DFT results

When chalcopyrite InLiS2 is calculated with r²SCAN+rVV10, the net magnetic moment μ is 0.00 Bohr magnetons per atom.
We ran DFT-r2SCAN on PdAg3 intermetallic (I4/mmm, tetragonal) and found that its heat of formation is -0.07 eV atom⁻¹.
We ran DFT-r2SCAN on LiPd2Al3 intermetallic (P-3m1, trigonal) and found that its heat of formation is -0.73 eV atom⁻¹.
When In8Cd8Ag5Li3S24 (P2, monoclinic) is calculated with DFT-r2SCAN, the net magnetic moment μ is 0.00 Bohr magnetons per atom.
We ran a fit to the RPA's screening (on r²SCAN's bands) on HgAg2GeS4 (Pc, monoclinic) and found that its inverse screening length μ is 1.24 Å⁻¹.
We ran DFT-HSE06 on lithium nickel oxide (Li2Ni3O6) (C2/m, monoclinic) and found that its calculated electronic band gap is 1.84 eV.
We ran r²SCAN+rVV10 on Cs2GeSe3 (C2/m, monoclinic) and found that its mean specific surface energy of the Wulff polyhedron is 0.23 J m-2, its area fraction of the dominant facet family in the Wulff shape is 37 %, its equilibrium crystal shape (ECS) flatness is 1.16, its degree of elongation of the equilibrium particle shape is 1.2, its ECS sphericity is 0.90 and its energy of formation for a particle 5 nanometres in size is -1.002 eV atom⁻¹.
We ran DFT-r2SCAN on a (001)-oriented surface of Ti3Ru3PtAu intermetallic (P2/m, monoclinic) (slab: large) and found that its H adsorption energy (r2SCAN) is -0.15 eV, its r2SCAN Ead(OH) is 0.62 eV and its r2SCAN adsorption energy of H relative to that of OH is -0.77 eV.
We ran DFT-r2SCAN on Ta9Au2 intermetallic (I4/mmm, tetragonal) and found that its heat of formation is -0.02 eV atom⁻¹.
We ran DFT-r2SCAN on Al3PSe3 (Cmc21, orthorhombic) and found that its net magnetic moment μ is 0.00 Bohr magnetons per atom.
We ran DFT-r2SCAN on Al3PtOs3ZrBa (Pmmn, orthorhombic) and found that its volume per atom is 18.9 Å³/atom.
When a neutral missing platinum atom (v_Pt) in platinum aluminum silicide (Pt5AlSi) (P4/mmm, tetragonal) is calculated with r²SCAN with the RPA's correction, the formation energy of a neutral Pt vacancy including the random phase approximation correction is 1.17 eV.
When barium germanide (BaGe) (P21/c, monoclinic) is calculated with DFT-HSE06, the calculated Eg^dir is 0.59 eV and the calculated band gap with SOC is 0.48 eV.
We ran r²SCAN+rVV10 on Mg2LiAsI2 (P-3m1, trigonal) and found that its G-modulus is 15 GPa and its tensile modulus is 40 GPa.
We ran DFT-r2SCAN on Pt7Si2Bi (I4/mmm, tetragonal) and found that its calculated electronic band gap is 0.00 eV.
We ran r²SCAN+rVV10 on samarium aluminum oxide (Sm3AlO6) (P21/c, monoclinic) and found that its volume per atom is 12.8 Å³/atom.
When potassium chromium sulfide (KCr22S36) (P-1, triclinic) is calculated with DFT-r2SCAN (remark: the magnetic order is undecided), the maximum on-site magnetic moment is 2.79 Bohr magnetons, the saturation magnetisation μ_0M_s is 0.55 T, the magnitude of the spin polarisation P at the Fermi energy is 100 % and the magnetic energy difference ΔE = E_other − EFM (lowest-energy other order) is -2 meV per magnetic atom.
We ran DFT-r2SCAN on zirconium zinc gallium arsenide (ZrZnGa22As24) (P1, triclinic) and found that its heat of formation is -0.44 eV atom⁻¹.
We ran DFT-HSE06 on Al16Ga8In7AgO48 (P2, monoclinic) and found that its volume per atom is 11.6 Å³/atom.
When TiV9O25 (P-1) is calculated with DFT-HSE06 (remark: the magnetic order is undecided), the net magnetic moment μ is 0.03 Bohr magnetons per atom.
We ran r²SCAN+rVV10 on CdRbBO3 (P213, cubic) and found that its G-modulus is 11 GPa and its tensile modulus is 32 GPa.
We ran DFT-r2SCAN on hafnium tungsten nitride (HfW7N12) (P-31m, trigonal) and found that its net magnetic moment μ is 0.00 Bohr magnetons per atom.
We ran DFT-r2SCAN on Bi2C3N6 (R-3c, rhombohedral) and found that its net magnetic moment μ is 0.00 Bohr magnetons per atom.
When lead zirconium titanium oxide (Pb5ZrTi4O15) (Cmm2, orthorhombic) is calculated with DD-RSH-CAM with spin-orbit coupling, the calculated electronic band gap is 3.76 eV.
We ran r²SCANh on Al6GaIn8AgO24 (Amm2, orthorhombic) and found that its heat of formation is -2.27 eV atom⁻¹.
When rhodium telluride (RhTe) (P21/c, monoclinic) (no spin) is calculated with r²SCAN+rVV10, the heat of formation is -0.41 eV atom⁻¹.
When barium zinc gallium nitride (Ba2ZnGa2N4) (P21/c, monoclinic) is calculated with DFT-r2SCAN, the volume per atom is 16.3 Å³/atom.
We ran DFT-HSE06 on Cu2Nb7TcO20F (Cm) and found that its calculated electronic band gap is 1.81 eV.
We ran DFT-r2SCAN on Ca2ThIr2 intermetallic (I4/mmm, tetragonal) and found that its heat of formation is -0.56 eV atom⁻¹.
We ran DFT-r2SCAN on lithium iridium arsenide (Li4Ir7As6) (Im-3m, cubic) and found that its volume per atom is 15.0 Å³/atom.
We ran r²SCAN, against HSE06's band edges on a hydrogen interstitial defect (H_i) in Cu2SiTe3 (Cmc21, orthorhombic) and found that its depth of the donor charge transition level from the CBM is 0.78 eV, its acceptor CTL w.r.t. VBM is 0.10 eV, its deepest defect level measured from the nearest band edge is 0.10 eV and its ΔE_form(H_i, q = +1) at the VBM is 1.42 eV.
When a (321)-oriented surface of Nb4Mn3Fe intermetallic (Im-3m, cubic) is calculated with DFT-r2SCAN, the surface energy per unit area is 2.64 J m-2.